At the r2SCAN+rVV10 level, an antiparallel bilayer of GaSe-type AlSe with its upper layer shifted 5/6 of the cell's long diagonal from AbbA AccA stacking (sites lettered from the bottom, anions in capitals, AbbA BaaB is at 1/3) (remark: not checked against measurements) shows a ΔE w.r.t. AbbA BaaB stacking of 37.56 meV per unit cell and an interlayer separation measured between the facing planes of atoms of 3.702 angstrom. According to rev-vdW-DF2, a bilayer of GaSe-type GaInS2 (S-Ga-In-S from the bottom) in AbbA AccA stacking (sites lettered from the bottom, anions in capitals) (remark: not checked against measurements) has a ΔE w.r.t. AbbA BaaB stacking of 69.55 meV per unit cell, an interlayer separation measured between the facing planes of atoms of 3.688 angstrom and a potential step ΔV (upper minus lower vacuum) of -607.8 mV. At the LDA level, a bilayer of GaSe-type In2SSe (S-In-In-Se from the bottom) midway between AbbA BaaB and AbbA CbbC stacking (anion positions in capital letters, lowest atomic plane first) (remark: not checked against measurements) shows a ΔE w.r.t. AbbA BaaB stacking of 17.49 meV per unit cell, an interlayer separation measured between the facing planes of atoms of 3.005 angstrom and a potential step ΔV (upper minus lower vacuum) of 356.4 mV. According to optB86b-vdW, a bilayer of GaSe-type GaInS2 (S-In-Ga-S from the bottom) on GaSe midway between AbbA BaaB and AbbA CbbC stacking (stacking written from the bottom layer up, anion sites capitalized, lattice mismatch fully accommodated by strain) (remark: not checked against measurements; sensitive to the choice of valence shells) has a ΔE w.r.t. AbbA BaaB stacking of 14.14 meV per unit cell and an interlayer separation measured between the facing planes of atoms of 3.218 angstrom.